DFT results

At the PBE0-D3(BJ) level, the gas-phase reaction Mo(CO)5(OH2) → Mo(CO)4(OH2) + CO shows a Mo-C internuclear distance to the outgoing ligand in the undissociated reactant of 2.048 Å, a cumulative Wiberg-Mayer bond order of the leaving ligand to the remaining fragment of 0.81, a relaxed force constant of the bond that breaks of 192 N/m, a Bader charge of the leaving ligand in the reactant of -0.24 e and a ΔE_elec for dissociation into unrelaxed fragments of 182 kJ/mol.
At the PBE0-D3(BJ) level, the gas-phase reaction Mo(CO)6 → Mo(CO)5 + CO shows a Mo-C internuclear distance to the outgoing ligand in the undissociated reactant of 2.051 Å, a cumulative Wiberg-Mayer bond order of the leaving ligand to the remaining fragment of 0.79, a relaxed force constant of the bond that breaks of 205 N/m, a Bader charge of the leaving ligand in the reactant of -0.22 e and a ΔE_elec for dissociation into unrelaxed fragments of 192 kJ/mol.
According to PBE0-D3(BJ), the gas-phase reaction Mo(C2H4)(CO)5 → Mo(C2H4)(CO)4 + CO has a Mo-C internuclear distance to the outgoing ligand in the undissociated reactant of 2.044 Å, a cumulative Wiberg-Mayer bond order of the leaving ligand to the remaining fragment of 0.79, a relaxed force constant of the bond that breaks of 214 N/m, a Bader charge of the leaving ligand in the reactant of -0.23 e and a ΔE_elec for dissociation into unrelaxed fragments of 189 kJ/mol.
According to PBE0-D3(BJ), the gas-phase reaction Mo(cod)(CO)4 → Mo(cod)(CO)3 + CO (cod: 1,5-cyclooctadiene) has a Mo-C internuclear distance to the outgoing ligand in the undissociated reactant of 2.032 Å, a cumulative Wiberg-Mayer bond order of the leaving ligand to the remaining fragment of 0.80, a relaxed force constant of the bond that breaks of 221 N/m, a Bader charge of the leaving ligand in the reactant of -0.26 e and a ΔE_elec for dissociation into unrelaxed fragments of 191 kJ/mol.